DFT results

Within r2SCAN, interstitial H in amorphous InGaZnO4 (charge -1, with H bonded to Ga at 1.59 Å, Zn at 1.83 Å, and 2.43 Å from the nearest O) (remark: a learned potential made the glass; this method's wavenumbers just missed their lab check) is found to have a highest H vibrational frequency in the harmonic approximation of 1834 cm^-1 and a net atomic charge of H from Bader analysis of -0.42 e.

a single H trapped at an O vacancy in amorphous In–W–O with an In:W cation ratio of 14:1 (charge state +1, H bonded to two In atoms (1.91 and 2.06 Å), closest O 2.63 Å away from H) was studied in r2SCAN (remark: a learned potential made the glass; this method's wavenumbers just missed their lab check), where its highest H vibrational frequency in the harmonic approximation equals 1272 cm^-1 and its net atomic charge of H from Bader analysis equals -0.46 e.

a single H trapped at an O vacancy in amorphous In–Ga–O with an In:Ga cation ratio of 1:2 (H sitting 1.51 Å from the Ga it is bonded to, first O neighbour of H at 2.10 Å, defect in the +1 charge state) was studied in r2SCAN (remark: a learned potential made the glass; this method's wavenumbers just missed their lab check), where its highest H vibrational frequency in the harmonic approximation equals 2143 cm^-1 and its net atomic charge of H from Bader analysis equals -0.33 e.

Within r2SCAN, hydrogen interstitial defect in amorphous In-Ga-Zn oxide of metal composition In:Ga:Zn = 4:1:1 (defect charge -1, H bridging Zn and In at 1.61 and 1.82 Å respectively, H to nearest O 2.25 Å) (remark: a learned potential made the glass; this method's wavenumbers just missed their lab check) is found to have a highest H vibrational frequency in the harmonic approximation of 1711 cm^-1 and a net atomic charge of H from Bader analysis of -0.36 e.

one H substituting for O in amorphous In-Ga-Zn oxide (In:Ga:Zn = 1:1:2) (defect charge state +1, H forming bonds of 1.71 Å with Zn and of 1.99 and 2.45 Å with In, minimum H–O separation 2.61 Å) was studied in r2SCAN (remark: a learned potential made the glass; this method's wavenumbers just missed their lab check), where its highest H vibrational frequency in the harmonic approximation equals 1394 cm^-1 and its net atomic charge of H from Bader analysis equals -0.48 e.

hydrogen interstitial defect in amorphous In-Ga-Zn oxide of metal composition In:Ga:Zn = 1:4:1 (defect charge -1, H bridging Ga and Zn at 1.66 and 1.91 Å respectively, H to nearest O 2.47 Å) was studied in r2SCAN (remark: a learned potential made the glass; this method's wavenumbers just missed their lab check), where its highest H vibrational frequency in the harmonic approximation equals 1532 cm^-1 and its net atomic charge of H from Bader analysis equals -0.48 e.

an O vacancy holding one H in amorphous In-Ga oxide (In:Ga = 1:1) (charge +1, with H bonded to Ga at 1.67 Å, Ga at 1.89 Å, and 2.52 Å from the nearest O) was studied in r2SCAN (remark: a learned potential made the glass; this method's wavenumbers just missed their lab check), where its highest H vibrational frequency in the harmonic approximation equals 1542 cm^-1 and its net atomic charge of H from Bader analysis equals -0.48 e.

Within r2SCAN, a-Ga-Zn-O (Ga:Zn = 1:1) containing an H_i defect (charge state -1, H bonded to two Zn atoms (1.64 and 1.64 Å), closest O 2.59 Å away from H) (remark: a learned potential made the glass; this method's wavenumbers just missed their lab check) is found to have a highest H vibrational frequency in the harmonic approximation of 1854 cm^-1 and a net atomic charge of H from Bader analysis of -0.44 e.

Within r2SCAN, a-In-Zn-O (In:Zn = 2:1) containing an H_i defect (defect charge -1, H bridging Zn and In at 1.65 and 1.93 Å respectively, H to nearest O 2.54 Å) (remark: a learned potential made the glass; this method's wavenumbers just missed their lab check) is found to have a highest H vibrational frequency in the harmonic approximation of 1605 cm^-1 and a net atomic charge of H from Bader analysis of -0.46 e.

hydrogen interstitial defect in amorphous In-Ga-Zn oxide of metal composition In:Ga:Zn = 3:1:2 (charge state -1, H bonded to two In atoms (1.78 and 1.96 Å), closest O 2.35 Å away from H) was studied in r2SCAN (remark: a learned potential made the glass; this method's wavenumbers just missed their lab check), where its highest H vibrational frequency in the harmonic approximation equals 1769 cm^-1 and its net atomic charge of H from Bader analysis equals -0.44 e.

V_O containing one H in a-In2O3 (H sitting 1.87 Å from the In it is bonded to, first O neighbour of H at 2.53 Å, defect in the -1 charge state) was studied in r2SCAN (remark: a learned potential made the glass; this method's wavenumbers just missed their lab check), where its highest H vibrational frequency in the harmonic approximation equals 1302 cm^-1 and its net atomic charge of H from Bader analysis equals -0.49 e.

a single H trapped at an O vacancy in amorphous In–Zn–O with an In:Zn cation ratio of 5:1 (charge state +1, H bonded to two In atoms (1.78 and 2.20 Å), closest O 2.59 Å away from H) was studied in r2SCAN (remark: a learned potential made the glass; this method's wavenumbers just missed their lab check), where its highest H vibrational frequency in the harmonic approximation equals 1560 cm^-1 and its net atomic charge of H from Bader analysis equals -0.42 e.